Calculated properties

kirchhoffite (CsSi2BO6) by DFT-r2SCAN => elastic stiffness constant C11 197 GPa, elastic stiffness constant C12 81.0 GPa, elastic stiffness constant C13 36.5 GPa, elastic stiffness constant C33 159 GPa, elastic stiffness constant C44 52.7 GPa, elastic stiffness constant C66 46.1 GPa
triclinic RbF4 [P1] by DFT-r2SCAN => elastic stiffness constant C44 5.6 GPa, elastic stiffness constant C55 9.8 GPa, elastic stiffness constant C66 7.9 GPa, elastic stiffness constant C14 0.0 GPa, elastic stiffness constant C15 -2.8 GPa, elastic stiffness constant C16 1.4 GPa
monoclinic Ba3Cd2As4 [C2/m] by r²SCAN+rVV10 => elastic stiffness constant C44 33.5 GPa, elastic stiffness constant C55 30.3 GPa, elastic stiffness constant C66 24.6 GPa, elastic stiffness constant C15 3.9 GPa, elastic stiffness constant C25 -1.0 GPa, elastic stiffness constant C35 4.8 GPa
orthorhombic BaNiF5 [P2_12_12_1] by r²SCAN+U => elastic stiffness constant C44 30.9 GPa, elastic stiffness constant C55 21.1 GPa, elastic stiffness constant C66 37.5 GPa
orthorhombic Sr3MgGe2 [Ibam] by DFT-r2SCAN => elastic stiffness constant C11 41.2 GPa, elastic stiffness constant C12 29.1 GPa, elastic stiffness constant C13 13.5 GPa, elastic stiffness constant C22 53.3 GPa, elastic stiffness constant C23 27.5 GPa, elastic stiffness constant C33 51.5 GPa
triclinic Ca2Ag5F12 [P-1] by DFT-r2SCAN => elastic stiffness constant C44 19.3 GPa, elastic stiffness constant C55 18.1 GPa, elastic stiffness constant C66 8.0 GPa, elastic stiffness constant C14 4.5 GPa, elastic stiffness constant C15 23.8 GPa, elastic stiffness constant C16 6.4 GPa
orthorhombic Mg2ZrS4 [Cmcm] by DFT-r2SCAN => elastic stiffness constant C44 31.9 GPa, elastic stiffness constant C55 40.8 GPa, elastic stiffness constant C66 45.0 GPa
tetragonal HfTiO4 [I4_1/a] by DFT-r2SCAN (remark: elastically unstable) => elastic stiffness constant C11 414 GPa, elastic stiffness constant C12 176 GPa, elastic stiffness constant C13 120 GPa, elastic stiffness constant C33 326 GPa, elastic stiffness constant C44 35.4 GPa, elastic stiffness constant C66 -50.7 GPa
monoclinic SrCoF5 [C2/c] by r²SCAN+U => elastic stiffness constant C46 -11.3 GPa
monoclinic LaCuAl11 [C2/m] by DFT-r2SCAN => elastic stiffness constant C44 54.7 GPa, elastic stiffness constant C55 34.2 GPa, elastic stiffness constant C66 38.3 GPa, elastic stiffness constant C15 -1.0 GPa, elastic stiffness constant C25 -7.2 GPa, elastic stiffness constant C35 -0.7 GPa
monoclinic Hg4SiS6 [Cc] by DFT-r2SCAN => elastic stiffness constant C11 63.8 GPa, elastic stiffness constant C12 30.4 GPa, elastic stiffness constant C13 25.9 GPa, elastic stiffness constant C22 65.1 GPa, elastic stiffness constant C23 28.5 GPa, elastic stiffness constant C33 66.4 GPa
tetragonal V5Cr4Co [P4/mmm] by DFT-r2SCAN => elastic stiffness constant C11 297 GPa, elastic stiffness constant C12 84.1 GPa, elastic stiffness constant C13 78.0 GPa, elastic stiffness constant C33 296 GPa, elastic stiffness constant C44 51.1 GPa, elastic stiffness constant C66 50.6 GPa
orthorhombic Ba8Sr [Cmcm] by DFT-r2SCAN => elastic stiffness constant C44 6.0 GPa, elastic stiffness constant C55 6.0 GPa, elastic stiffness constant C66 5.1 GPa
MgB2S4O16 [C2/c] by DFT-r2SCAN => elastic stiffness constant C11 99.2 GPa, elastic stiffness constant C12 21.1 GPa, elastic stiffness constant C13 18.6 GPa, elastic stiffness constant C22 58.9 GPa, elastic stiffness constant C23 19.9 GPa, elastic stiffness constant C33 55.2 GPa
orthorhombic V14WMo [Cmmm] by DFT-r2SCAN => elastic stiffness constant C44 71.8 GPa, elastic stiffness constant C55 36.9 GPa, elastic stiffness constant C66 49.6 GPa
monoclinic Sr3Pt2O6 [C2/c] by DFT-r2SCAN => elastic stiffness constant C46 3.3 GPa